DFT results

| Crystal | Case | Theory | Remark | Result |
|---|---|---|---|---|
| gallium impurity at the CSL Σ3 (112)[1-10] symmetric tilt boundary in face-centred cubic copper | substituting for Cu 2.5 Å from the boundary plane, one solute atom per 0.63 nm² | r2SCAN | this method missed its lab check | segregation energy from substitutional solution in bulk copper (negative when the solute is bound) -0.02 eV |
| Os at the Cu(111)/β-Si3N4(0001) coincidence interface | one solute atom per 0.50 nm², matched at 9:1 surface cells, rotated by 0°, Si3N4 strained by -0.3% and -0.3% | RPBE | not checked against measurements; an idealized interface, with no sites tried inside the Si3N4 | lowest segregation energy, referenced to a substitutional site in bulk Cu (negative values favour segregation) -0.40 eV |
| Ge at the Cu(111)/3C-SiC(111) coincidence interface with Si-terminated SiC | one solute atom per 0.72 nm², matched at 13:9 surface cells, rotated by 13.9°, SiC strained by -1.4% and -1.4% | PBEsol | not checked against measurements; an idealized interface, with no sites tried inside the SiC | lowest segregation energy, referenced to a substitutional site in bulk Cu (negative values favour segregation) -0.33 eV |
| Ga at the Cu/SiO2 coincidence phase boundary, (111) plane of Cu against the O-terminated (0001) plane of α-quartz SiO2 | one solute atom per 0.66 nm², matched at 4:1 surface cells, rotated by 0°, SiO2 strained by 2.8% and 2.8% | RPBE | not checked against measurements; an idealized interface, with no sites tried inside the SiO2 | lowest segregation energy, referenced to a substitutional site in bulk Cu (negative values favour segregation) -0.54 eV |
| interfacial Zn at coincident Cu(111)/w-AlN(000-1) (N-terminated) | substituting on the most compressed Cu site, one solute atom per 0.72 nm², matched at 13:9 surface cells, rotated by 13.9°, AlN strained by -2.2% and -2.2% | r2SCAN | not checked against measurements; an idealized interface, with no sites tried inside the AlN; the cell's two interfaces act on each other across the thin layer | segregation energy from substitutional solution in bulk copper (negative when the solute is bound) -0.06 eV |